Computed values

The (110) surface plane of monoclinic AgAu3Sn in #15 (9.1 Å film) was studied in optB88-vdW (remark: doubtful: it includes the strain energy of another functional's geometry), where its surface energy σ equals 0.91 J m-2.

The (100) surface of AgZnPO4 in I-4 (7.7 Å film) was studied in HSEsol (remark: doubtful: it includes the strain energy of another functional's geometry), where its surface energy σ equals 0.59 J m-2.

The (010) surface of Ag2HgGeSSe3 in Cm (4.1 Å film) was studied in WC (remark: doubtful: it includes the strain energy of another functional's geometry), where its surface energy σ equals 0.46 J m-2.

The (11-20) surface plane of rhombohedral SnSi8C in #160 (5.6 Å film) was studied in HSE06 (remark: doubtful: it includes the strain energy of another functional's geometry), where its surface energy σ equals 0.89 J m-2.

Within PBEsol, the (10-10) surface plane of trigonal CdCo2F6 in #162 (9.0 Å film) is found to have a surface energy σ of 0.69 J m-2.

Within r²SCAN+SOC, the (11-20) surface of CdZn4S2Se3 in R3m (4.0 Å film) (remark: doubtful: it includes the strain energy of another functional's geometry) is found to have a surface energy σ of 0.35 J m-2.

The (11-20) surface of Cd3Hg2SeTe4 in R3m (9.1 Å film) was studied in Stillinger-Weber (force field), where its surface energy σ equals 0.53 J m-2.

The (100) surface plane of orthorhombic TiV5 in #65 (4.3 Å film) was studied in r²SCAN+D3(BJ), where its surface energy σ equals 2.89 J m-2.

Within r2SCAN, the (100) surface plane of tetragonal Ba4SbTe2Br in #139 (6.9 Å film) is found to have a surface energy σ of 0.29 J m-2.

Within HISS, the (010) surface plane of monoclinic CdSnZnO3 in #11 (4.4 Å film) (remark: doubtful: it includes the strain energy of another functional's geometry) is found to have a surface energy σ of 0.53 J m-2.

Within PBEsol, the (101) surface of NiNbGe2 in P4/nmm (10.1 Å film) is found to have a surface energy σ of 1.95 J m-2.

Within rigid-ion Morse (force field), the (100) surface plane of orthorhombic SrMg2O3 in #71 (8.3 Å film) is found to have a surface energy σ of 1.33 J m-2.

Within MACE-MPA-0 (machine-learned potential), the (110) surface plane of monoclinic Ta3Nb2W5 in #10 (9.5 Å film) is found to have a surface energy σ of 3.07 J m-2.

Within r2SCAN, the (010) surface plane of monoclinic La2Fe2Al2C in #12 (4.2 Å film) is found to have a surface energy σ of 1.47 J m-2.

The (010) surface plane of orthorhombic Y2ScN3 in #71 (9.5 Å film) was studied in r2SCAN, where its surface energy σ equals 1.13 J m-2.

The (100) surface plane of monoclinic SrPdIn4 in #11 (8.8 Å film) was studied in HSE06 (remark: doubtful: it includes the strain energy of another functional's geometry), where its surface energy σ equals 0.80 J m-2.